Computed values

Calculations on CdNi2O4 [I41/amd] with r2SCAN+U yield a volume of 11.0 Å³/atom.
With r2SCAN+rVV10, we obtain for HfTiSbTe6 [P312] (no spin) a formation energy of -0.59 eV/atom.
With r2SCAN meta-GGA, we obtain for F15H2NORb4Ti2 [P1] a formation energy of -2.86 eV/atom.
Calculations on Fe2Li3O5 [Cc] with PBEsol+DMFT at 600 K yield a magnetic ions' share of the states at the poorer edge of the gap by DMFT, taken as 0 if there is no gap or a wide band sets it of 16 %.